First-principles data

La2LuSnN in P4/mmm by r²SCAN → density of states within about 0.2 eV of the Fermi energy 0.801 states/eV per atom, direction-averaged Drude plasma frequency 3.871 eV, in-plane Drude plasma frequency 3.816 eV, Drude plasma frequency for light polarized along c 3.979 eV, direction-averaged ρλ 14.22 10⁻¹⁶ Ω m², basal-plane ρλ 14.03 10⁻¹⁶ Ω m²
GaAl5 in Cmmm by r²SCAN → density of states within about 0.2 eV of the Fermi energy 0.380 states/eV per atom